GaAl2N3 (gallium aluminum nitride) (#156), Sn substituting for Ga, substituted fraction x = 1/4 / RPBE (remark: doubtful: it includes the strain energy of another functional's geometry) / substitution energy 3.68 eV